{"compound": "wurtzite GaN", "system": "Al_Ga-F_N complex, charge +1, spin 1/2, about Cs symmetry, nucleus: Ga with 3 N at 1.89 to 1.91 Å, 3.4 Å from the atom with the most spin, mean of 2 alike", "method": "HSE06", "remark": "this charge is never the stable one", "⁶⁹Ga quadrupolar coupling constant CQ [MHz]": 80.6, "EFG asymmetry parameter η": 0.05, "Voronoi spin population of the atom [electrons]": 0.059, "site-projected net spin of s character (PAW sphere) [electrons]": 0.006, "PAW-sphere p spin population of the atom [electrons]": 0.020, "integrated d spin density inside the atomic PAW sphere [electrons]": 0.003}